First-principles data

BaAg2SnTe3Se (space group No. 1) by MACE-MPA-0 (machine-learned potential) → shear modulus (VRH average) 9.63 GPa, isotropic Young's modulus in the Voigt–Reuss–Hill (VRH) scheme 24.86 GPa, maximum zone-centre vibrational frequency of the computational cell 191.2 cm^-1, isotropic Poisson ratio (VRH) 0.291, vL (polycrystal) 2.387 km s⁻¹, polycrystalline transverse sound velocity 1.295 km s⁻¹
Al3Ga2N3As2 (space group No. 5) by PBEsol → shear modulus (VRH average) 65.95 GPa, isotropic Young's modulus in the Voigt–Reuss–Hill (VRH) scheme 167.9 GPa, maximum zone-centre vibrational frequency of the computational cell 629.5 cm^-1, ΔH_mix relative to Ga5N3As2 (C2) and Al5N3As2 (C2) 37.79 meV/atom, isotropic Poisson ratio (VRH) 0.273, calculated Vickers hardness (empirical relation) 9.959 GPa
Pt3Ag2 (space group No. 166) by EAM (force field) → shear modulus (VRH average) 53.45 GPa, isotropic Young's modulus in the Voigt–Reuss–Hill (VRH) scheme 146.6 GPa, C11 331.7 GPa, C12 186.7 GPa, C13 138.0 GPa, C33 201.2 GPa
Sb2SeTe2 (space group No. 10) by rVV10 → shear modulus (VRH average) 20.13 GPa, isotropic Young's modulus in the Voigt–Reuss–Hill (VRH) scheme 50.69 GPa, isotropic Poisson ratio (VRH) 0.259
Ca3IrO6 (space group No. 148) by MACE-MPA-0 (machine-learned potential) → shear modulus (VRH average) 37.02 GPa, isotropic Young's modulus in the Voigt–Reuss–Hill (VRH) scheme 98.21 GPa, C11 153.2 GPa, C12 64.44 GPa, C13 71.14 GPa, C33 129.7 GPa
HfTa5Mo6 (space group No. 71) by PET-MAD-S 1.6 (machine-learned potential) → shear modulus (VRH average) 68.30 GPa, isotropic Young's modulus in the Voigt–Reuss–Hill (VRH) scheme 181.7 GPa, isotropic Poisson ratio (VRH) 0.330, vL (polycrystal) 4.468 km s⁻¹, polycrystalline transverse sound velocity 2.251 km s⁻¹, Debye temperature (elastic) 292.1 K
Sc3In2AlN6 (space group No. 10) by PBEsol → shear modulus (VRH average) 134.9 GPa, isotropic Young's modulus in the Voigt–Reuss–Hill (VRH) scheme 331.4 GPa, isotropic Poisson ratio (VRH) 0.229
Ni3Pd2Ag3 (space group No. 5) by EAM (force field) → shear modulus (VRH average) 39.93 GPa, isotropic Young's modulus in the Voigt–Reuss–Hill (VRH) scheme 109.7 GPa, maximum zone-centre vibrational frequency of the computational cell 222.6 cm^-1, ΔH_mix relative to Pd5Ag3 (Fmmm) and Ni5Ag3 (Fmmm) 4.649 meV/atom, isotropic Poisson ratio (VRH) 0.374, vL (polycrystal) 4.409 km s⁻¹